{"compound": "B4P2AsSb", "space_group": "Pmm2, No. 25", "system": "at 20 GPa", "method": "r2SCAN", "remark": "without LO-TO splitting", "highest zone-center phonon frequency [cm⁻¹]": 844}
{"compound": "ordered Ni5Si0.5Ge0.5", "space_group": "P-1, No. 2", "method": "PBEsol", "formation energy [eV per atom]": -0.26}
{"compound": "RuPtNi2Ge2", "space_group": "P4mm", "method": "HSE06", "density of states within about 0.2 eV of the Fermi level [states/eV per atom]": 0.384, "spin polarisation near the Fermi level [%]": -77.33, "largest spin moment on one atom [μB]": 1.076}
{"compound": "SnSi2", "space_group": "I4_1/amd, No. 141", "system": "+1.6% biaxial strain in the (110) plane", "method": "r2SCAN", "lattice constant a [Å]": 4.107, "lattice constant c [Å]": 17.83, "density [g/cm³]": 3.864, "mean distance to the nearest neighbour [Å]": 2.481, "shortest distance from Si to its first shell of neighbours [Å]": 2.425, "longest distance from Si to its first shell of neighbours [Å]": 2.593}
{"compound": "Hg2Pb2TeSe3", "space_group": "Fmm2", "method": "r2SCAN", "remark": "doubtful", "hole mass (harmonic mean over directions) [m_e]": 0.802}
{"compound": "Nb2VCN2", "space_group": "Amm2", "method": "optB86b-vdW", "volume [Å³ per atom]": 10.4}
{"compound": "CaAl2C2", "space_group": "P-3m1", "method": "DD-r2SCANH", "theoretical band gap [eV]": 1.80}
{"compound": "CsRb3TlBr5", "space_group": "P1, No. 1", "method": "HSE06", "remark": "doubtful", "hole mass (harmonic mean over directions) [m_e]": 1.389}